r²SCAN predicts that cubic Cs3 H15 N4 (I-43d) has a ⟨q_Bader⟩(Cs) of 0.83 e, a ⟨q_Bader⟩(N) of -1.24 e and a ⟨q_Bader⟩(H) of 0.16 e.

r2SCAN+U gives monoclinic Cs1 O19 P5 V3 (Cm) a ⟨q_Bader⟩(Cs) of 0.93 e, a ⟨q_Bader⟩(V) of 2.34 e, a ⟨q_Bader⟩(P) of 3.90 e and a ⟨q_Bader⟩(O) of -1.45 e.

r2SCAN+rVV10 gives monoclinic Ac1 Rb2 S4 Sc1 (P2/m) a ⟨q_Bader⟩(Rb) of 0.80 e, a ⟨q_Bader⟩(Sc) of 1.91 e, a ⟨q_Bader⟩(Ac) of 2.04 e and a ⟨q_Bader⟩(S) of -1.38 e.

r²SCAN gives tetragonal Be1 Cd1 Se2 (I-42d) a ⟨q_Bader⟩(Cd) of 0.81 e, a ⟨q_Bader⟩(Be) of 1.64 e and a ⟨q_Bader⟩(Se) of -1.22 e.